At the PBEsol level, TlYbS2 in P63/mmc (remark: 4f levels left out) shows a harmonic average of the effective mass of holes over crystal directions of 0.315 m_0, a G_VRH of 29.41 GPa, a Hill-averaged Young's modulus of 74.62 GPa, a C11 of 91.88 GPa and a C12 of 31.95 GPa. According to r2SCAN, Cu3AgCd2Si2Se8 in C2 has a harmonic average of the effective mass of holes over crystal directions of 0.317 m_0. According to LDA, BeTe in F-43m (-2.4% uniaxial strain along [110]) has a harmonic average of the effective mass of holes over crystal directions of 0.270 m_0, an elastic strain energy of 4.650 meV/atom and a σ (uniaxial, tension positive) of -2.838 GPa. According to WC, SiC2N4 in Pn-3m (+1% biaxial strain parallel to (001)) (remark: doubtful) has a harmonic average of the effective mass of holes over crystal directions of 0.845 m_0. According to PBEsol, Sr2AgO2Br in R-3m (remark: doubtful) has a harmonic average of the effective mass of holes over crystal directions of 5.089 m_0. According to r2SCAN, MgCd2ZnS4 in P-42m has a harmonic average of the effective mass of holes over crystal directions of 0.469 m_0, a G_VRH of 21.54 GPa, a Hill-averaged Young's modulus of 58.17 GPa, a C11 of 81.66 GPa and a C12 of 56.28 GPa. At the WC level, Pb2AlBiO6 in I4/m shows a harmonic average of the effective mass of holes over crystal directions of 0.793 m_0. At the r2SCAN+rVV10 level, PdS2Br6 in P-1 (at p = 2 GPa) (remark: doubtful) shows a harmonic average of the effective mass of holes over crystal directions of 0.678 m_0. According to r2SCAN, LiGa2PSe2 in I-4m2 has a harmonic average of the effective mass of holes over crystal directions of 0.455 m_0 and a median energy of optical transitions of 5.478 eV. At the PBEsol level, Ge7Si in P-4m2 (-2.4% biaxial strain in the (001) plane, other dimensions held) (remark: doubtful: the gap is so narrow that the bands may be inverted) shows a harmonic average of the effective mass of holes over crystal directions of 0.081 m_0. At the PBEsol level, Mg2TlSbN4 in Pmn21 shows a harmonic average of the effective mass of holes over crystal directions of 0.966 m_0. According to LDA, LaFCl2 in R3m has a harmonic average of the effective mass of holes over crystal directions of 1.247 m_0. According to vdW-DF3-opt2, Rb2K2AuBr2Cl in P2/m (remark: doubtful) has a harmonic average of the effective mass of holes over crystal directions of 1.829 m_0. According to PBEsol+D3, gamma-trigermanium tetranitride in Fd-3m (remark: doubtful) has a harmonic average of the effective mass of holes over crystal directions of 0.899 m_0. According to PBEsol, In2GaAlP4 in R3m has a harmonic average of the effective mass of holes over crystal directions of 0.210 m_0. At the PBEsol level, ordered Cs0.5Rb0.5H in P4/mmm shows a harmonic average of the effective mass of holes over crystal directions of 0.407 m_0, a G_VRH of 11.05 GPa, a Hill-averaged Young's modulus of 26.66 GPa, a C11 of 48.78 GPa and a C12 of -1.84 GPa.